compound & space group & theory & G [GPa] & E [GPa] & Poisson's ratio & density [g/cc] & bulk modulus (K) [GPa] & elastic anisotropy (universal index) \\
\hline
NiSi2P3 & Imm2 & r2SCAN & 62.3 & 158 & 0.27 & 3.35 & 115 & 0.51 \\
Er$_{4}$Ni$_{13}$C$_{4}$ & No. 65 & r2SCAN & 72.9 & 192 & 0.32 & 9.40 & 177 & 0.20 \\